Simulation summary

Crystal; Case; Theory; Remark; Total Bader charge of the atoms that came from the gas (with the products adsorbed) [e]
pristine β-Si₃N₄(0001); etch step ClF3(g) → ClF (on 1 Si) + 2 F (each on 1 Si) (ClF3 breaking its Cl-F bond), 1.50 nm² slab model; r2SCAN+rVV10; "the surface is metastable, as it has a lower form; charges from the smooth valence density"; -2.02